Calculated properties

gallium nitride, Irᵢ, N↑ − N↓ equivalent to 0 μB at q = +3 and 1 μB at q = +2, higher-lying local minimum at q = +2
functional: HSE06
remark: one charge is never the lowest (negative U)
generalised configuration coordinate offset ΔQ between the +3 and +2 charge states: 3.06 amu^½ Å
largest shift in atomic position between the relaxed +3 and +2 charge states: 0.24 Å